Q: What does r2SCAN+rVV10 give for a free-standing HfO2 slab (parent phase: antipolar orthorhombic Pbca, orientation: (011), cation layers: 3) (Miller indices referred to a 10.0 × 5.2 × 5.0 Å cell, clean surface) (remark: this method missed its lab check; the film left that phase as it relaxed, and what it became depends on the search)?
A: The cation interlayer relaxation Δd_1,2 vs. bulk (counted from the surface inward, top and bottom averaged) is -13.6 %.